DFT results

formula  symmetry  system  theory  result  observed
cubic intermetallic ZrRuFeSn  F-43m  cell parameters taken from ZrRuFeGe  optPBE-vdW  B0 270 GPa  -
α-ferric oxide  R-3c  pressurized to 2.5 GPa  GGA-PBEsol  DOS near EF (about ±0.2 eV) 0.781 states/eV per atom; spin polarization near the Fermi level -98.94 %; maximum spin magnetic moment on a single atom 0.937 Bohr magnetons  Fe2O3 (α, R-3c) at ambient pressure: ordered moment = 4.9 μB (for Fe, 4.2 K)
tetragonal bilayer strontium ruthenate  -  ε_biax = -2.4% in the (001) plane  r2SCAN meta-GGA  lattice parameter along the a axis 3.850 Å; c-axis lattice parameter 20.69 Å; ρ_calc 6.248 g/cm3; mean nearest-neighbour distance 2.107 Å; d_min(O–first shell) 1.925 Å; d_max from O to its first coordination shell 2.024 Å  unstrained Sr3Ru2O7 (I4/mmm): a = 3.88, c = 20.68 Å
ZrMo5  Cmmm  -  OFR2  DOS near EF (about ±0.2 eV) 0.494 states/eV per atom  -